According to HSE06, B3NP2 in Imm2 (+1.2% uniaxial strain along [001]) has a calculated E_g^dir of 1.993 eV.

According to r2SCAN+D3(BJ), HfZrSe2Te2 in C2/m (-1.6% biaxial strain in the (100) plane) has a frequency of the lowest Γ-point optical mode (negative values denote imaginary frequencies) of 63.98 cm⁻¹.

At the PBEsol level, hexagonal Al₃Ge₂PdSr₃ in P-62m (remark: doubtful) shows a D(E) averaged from about 0.2 eV below to about 0.2 eV above E_F of 0.420 states/eV per atom.

At the optB88-vdW level, trigonal Ag₂Al₂Ga in P-3m1 shows a D(E) averaged from about 0.2 eV below to about 0.2 eV above E_F of 0.385 states/eV per atom.